Q: What does HSE06 ΔSCF on r2SCAN geometries give for an O atom (of a hydroxyl; neighbours In at 2.10 Å (which has 5 O), In at 2.10 Å (6 O); H at 0.990 Å; 0.99 Å from the defect) at interstitial H (charge +1; as a hydroxyl; nearest metals Ga at 2.5 Å, In at 2.7 Å, In at 2.7 Å, In at 2.8 Å and Zn at 3.1 Å) in reduced-density amorphous InGaZnO4 (ρ = 5.53 g cm⁻³) (remark: a learned potential made the glass; without the cell's charged background, about 0.2 eV higher per unit of positive charge)?
A: The ΔBE(O 1s) relative to the O mean in the defect-free film is 0.89 eV.